formula  symmetry  system  functional  A(¹³C) principal value (smallest in magnitude) [MHz]  intermediate-magnitude principal value of the ¹³C hyperfine tensor [MHz]  ¹³C hyperfine principal value Azz (largest in magnitude) [MHz]  core-polarization contribution to the ¹³C isotropic hyperfine coupling constant [MHz]
carbon (C)  No. 227  Tc_C center, charge +1, spin 1, about Td symmetry, nucleus: C with 4 C at 1.54 Å, 3.57 Å from the atom with the most spin, mean of 6 alike  HSE06  -0.32  -0.33  1.04  -0.01
4H-carborundum  -  Rh_i center, 4H polytype, charge 0, spin 1/2, about C1 symmetry, nucleus: C with 3 Si at 1.77 to 1.97 Å and 1 Rh at 1.96 Å, with the most spin  HSE06  16.3  17.0  134  -45.6